Calculated properties

Calculations on an O atom (bonded to 2 In and 1 Zn; to 2 In, 1 Ga and 1 Zn without the defect; 1.92 Å from the defect) at interstitial H (charge +1; as a hydroxyl; nearest metals Ga at 2.3 Å, Zn at 2.4 Å, Zn at 2.6 Å, In at 2.8 Å and In at 2.8 Å) in glassy InGaZnO$_4$ with HSE06 on r2SCAN geometries (remark: such values missed their lab check; a learned potential made the glass; includes a lasting rearrangement of the glass) yield a quadrupole coupling C_Q of ¹⁷O of 5.28 MHz.